Simulation summary

When the Mg_{Si}–Liᵢ complex in α-quartz SiO₂ (P3₂21) (charge 0, spin 1/2, about C1 symmetry, nucleus: Si with 4 O at 1.60 to 1.63 Å, 3.32 Å from the atom with the most spin) is calculated with PBEsol on HSE06 geometries, the Voronoi spin population of the atom is 0.000 electrons. We ran r2SCAN on cleavage through a sheet of Re on Rh sites in the (111) plane of Rh (Fm-3m) (4.0 Re per nm² or 1 per 4 primitive cells of the plane, neutral cell, cut between atomic planes 2.19 Å apart, with Re on the relaxed surface after cleaving) (remark: r2SCAN probably overstates the clean faces' magnetism) and found that its q_Bader(Re) is 0.47 e, its shortest rhenium-rhodium distance is 2.555 Å and its height of rhenium relative to the outermost substrate atom is -0.13 Å.